Calculations on the Σ25 (534)[11-2] symmetric tilt grain boundary in fcc Ir with r²SCAN yield a d_min(Ir-Ir) of 2.54 Å.